Computed values

Crystal & Space group & System & Method & Remark & Result \\
\hline
cubic IrRhSnZn & F-43m, no. 216 & - & AM05 & - & formation energy -0.33 eV/atom \\
AgCuSn & P-6m2 & on the lattice of AgCuGa & HSE & - & density of states within about 0.2 eV of the Fermi level 0.171 states/eV per atom; mean Fermi velocity 11.73 10⁵ m/s \\
PbSi4C5 & R3m & - & DFT-LDA & doubtful: it includes the strain energy of another functional's geometry & formation energy 0.25 eV/atom \\
Hf3S3SeTe2 & P31m & - & HSE06+D3(BJ) & - & elastic constant C33 53.81 GPa; elastic constant C44 16.94 GPa; Poisson's ratio (Hill average) 0.207 \\